Calculated properties

compound & system & theory & remark & Fermi contact contribution to the ⁶³Cu hyperfine coupling [MHz] \\
\hline
β-carborundum & Cu_{Si}, 3C polytype, charge -1, spin 1, about C3v symmetry, nucleus: Cu with 4 C at 1.99 to 2.02 Å, part of the defect and with the most spin & PBEsol on HSE06 geometries & transition-metal guests' couplings missed their lab check; much of the isotropic part may be the PAW potential's error; the orbital term is left out, and may be large & -65.4 \\